Crystal	Case	Functional	Remark	Electron affinity χ [eV]
Sn3GeSSe7	sheet	SCAN	doubtful	5.45
ordered W0.5Mo0.5O3	free-standing 2D crystal, -0.8% biaxial strain in its plane	DFT (PBEsol)	doubtful	8.69
ZrSSe	free-standing 2D crystal	PBE+SOC	-	5.17
V2MoO8	free-standing 2D crystal, +0.5% uniaxial strain along a shortest lattice vector	rSCAN	doubtful	7.26